First-principles data

the aqueous half-reaction [Fe(NH3)5(H2O)]³⁺ + e⁻ ⇌ [Fe(NH3)5(H2O)]²⁺; ωB97M-V/C-PCM//B3LYP-D4 with no outer waters and a literature proton hydration energy (remark: the same calculation in ωB97M-V/SMD missed its lab check); standard reduction potential vs SHE 1.58 V